Computed values

Within r²SCAN, HfO2 (polar orthorhombic, No. 29) doped with Al and Nb on 6.25% and 6.25% of the cation sites respectively ((001)-oriented film at -2% biaxial strain, single Hf28Al2Nb2O64 special quasirandom structure, lowest unconstrained polarization-switching path found for 32 formula units) (remark: not checked against measurements; the path passes a structure below both polar states) is found to have a transition-state energy for polarization switching, relative to the initial polar state of 33.0 meV per formula unit.

Within PBEsol, HfO2:Sc (Pca2₁, 6.25% cation-site substitution, 1.56% of O sites vacant for charge balance) ((111) film, -2% biaxial strain, Hf30Sc2O63 SQS cell, homogeneous polarization switching via Pbcm with O crossing the cation planes) (remark: not checked against measurements) is found to have a transition-state energy for polarization switching, relative to the initial polar state of 147.7 meV per formula unit, an E_reversed − E_initial (dopants fixed in place) of 7.6 meV per formula unit and a half the switched polarization along c of 66.2 μC cm⁻².

Ti-doped polar orthorhombic Hf0.5Zr0.5O2 (Pca2₁) with Ti on 12.5% of cation sites ((111) layer under equibiaxial strain of -2%, one Hf14Zr14Ti4O64 special quasi-random cell, domain-wall-free switching with interchange of spacer and polar sublayers) was studied in HSE06 on r2SCAN+rVV10 geometries (remark: not checked against measurements), where its transition-state energy for polarization switching, relative to the initial polar state equals 30.4 meV per formula unit.

polar orthorhombic (Pca21) ZrO2 with Al on 12.5% of the cation sites and compensating vacancies on 3.12% of the O sites, with the dopants clustered on neighbouring sites (stress-free, Zr28Al4O62 cell, uniform polarization reversal with oxygen crossing the cation planes, through Pbcm) was studied in r²SCAN (remark: not checked against measurements), where its transition-state energy for polarization switching, relative to the initial polar state equals 147.5 meV per formula unit, its E_reversed − E_initial (dopants fixed in place) equals 0.9 meV per formula unit and its half the switched polarization along c equals 83.3 μC cm⁻².

Within PBEsol, polar orthorhombic (Pca21) Hf0.5Zr0.5O2 with Se on 3.12% of the anion sites (stress-free, one quasi-random Hf16Zr16O62Se2 cell, uniform polarization reversal with oxygen crossing the cation planes, through Pbcm) (remark: not checked against measurements) is found to have a transition-state energy for polarization switching, relative to the initial polar state of 94.1 meV per formula unit, an E_reversed − E_initial (dopants fixed in place) of -0.9 meV per formula unit and a half the switched polarization along c of 56.9 μC cm⁻².

Within r2SCAN+rVV10, ZrO2 (polar orthorhombic, No. 29) doped with Ca and W on 3.12% and 3.12% of the cation sites respectively (zero external stress, single Zr30CaWO64 SQS cell, concerted ferroelectric switching via tetragonal geometry) (remark: not checked against measurements) is found to have a transition-state energy for polarization switching, relative to the initial polar state of 34.7 meV per formula unit, an E_reversed − E_initial (dopants fixed in place) of -3.8 meV per formula unit and a half the switched polarization along c of 52.9 μC cm⁻².

Hf0.5Zr0.5O2:Mg (Pca2₁, 3.12% cation-site substitution, 1.56% of O sites vacant for charge balance) ((001) layer under equibiaxial strain of +1%, one Zr16Hf15MgO63 special quasi-random cell, domain-wall-free switching with interchange of spacer and polar sublayers) was studied in HSE06 on r2SCAN+rVV10 geometries (remark: not checked against measurements; may be too low, as this method's own top may lie elsewhere), where its transition-state energy for polarization switching, relative to the initial polar state equals 25.5 meV per formula unit.

polar orthorhombic (Pca21) HfO2 with Mg on 3.12% of the cation sites and compensating vacancies on 1.56% of the O sites ((001) film at +2% biaxial strain, one quasi-random Hf31MgO63 cell, uniform polarization reversal with oxygen crossing the cation planes, through Pbcm) was studied in LDA (remark: not checked against measurements), where its transition-state energy for polarization switching, relative to the initial polar state equals 153.9 meV per formula unit, its E_reversed − E_initial (dopants fixed in place) equals 0.0 meV per formula unit and its half the switched polarization along c equals 67.5 μC cm⁻².

Within PBEsol, wurtzite AlN alloyed with Mg and Ti at 16.7% and 16.7% of the cation sites, respectively ((0001) film, +2% biaxial strain, Al32Mg8Ti8N48 SQS cell, homogeneous polarization switching via the h-BN-like structure) (remark: not checked against measurements) is found to have a transition-state energy for polarization switching, relative to the initial polar state of 96.4 meV per formula unit, an E_reversed − E_initial (dopants fixed in place) of -2.0 meV per formula unit and a half the switched polarization along c of 110.6 μC cm⁻².

Hf0.5Zr0.5O2 (polar orthorhombic, No. 29) doped with Ca and Ta on 6.25% and 12.5% of the cation sites respectively (0 GPa, one Hf13Zr13Ta4Ca2O64 quasirandom supercell, lowest of the unconstrained ferroelectric switching paths found, 32 formula units) was studied in r2SCAN+rVV10 (remark: not checked against measurements), where its transition-state energy for polarization switching, relative to the initial polar state equals 40.3 meV per formula unit.

Hf0.5Zr0.5O2:Ga (Pca2₁, 12.5% cation-site substitution, 3.12% of O sites vacant for charge balance) ((001) layer under equibiaxial strain of -2%, one Hf14Zr14Ga4O62 special quasi-random cell, domain-wall-free switching with interchange of spacer and polar sublayers) was studied in r2SCAN+rVV10 (remark: not checked against measurements), where its transition-state energy for polarization switching, relative to the initial polar state equals 49.3 meV per formula unit, its E_reversed − E_initial (dopants fixed in place) equals 48.4 meV per formula unit and its half the switched polarization along c equals 45.3 μC cm⁻².

ZrO2:Ca (Pca2₁, 6.25% cation-site substitution, 3.12% of O sites vacant for charge balance) ((001)-oriented film at +2% biaxial strain, single Zr30Ca2O62 special quasirandom structure, lowest unconstrained polarization-switching path found for 32 formula units) was studied in HSE06 on r2SCAN+rVV10 geometries (remark: not checked against measurements; the polar phase is strongly distorted; its saddle is one of uniform reversal), where its transition-state energy for polarization switching, relative to the initial polar state equals 16.2 meV per formula unit.